We ran HSE06 hybrid DFT on BiAu2Ag2In2Sb in Amm2 (remark: doubtful: it includes the strain energy of another functional's geometry) and found that its mixing energy relative to In2Au4BiSb and In2Ag4BiSb in the Amm2 structure is 3.401 meV per atom.